Simulation summary

G0W0@r²SCAN predicts that Ga4Al2O9 (space group P-3c1, No. 165) has an electron energy at the onset of rapid impact ionization from G0W0 of 14.3 eV, a G_0W_0 lifetime τe at E − E_CBM = 15 eV of 7.08 fs and a calculated G0W0 quasiparticle gap used in the ionisation rate calculation of 6.43 eV.